Calculated properties

B$_2$Al$_{10}$AsP$_7$Sb$_4$ (No. 8)
functional: r2SCAN
average B-site bond length (4 nearest neighbors): 2.206 Å

In$_2$B$_3$P$_4$Sb (No. 8)
functional: r2SCAN
average B-site bond length (4 nearest neighbors): 2.091 Å

In$_2$B$_4$AsPSb$_4$ (No. 8)
functional: r2SCAN
average B-site bond length (4 nearest neighbors): 2.163 Å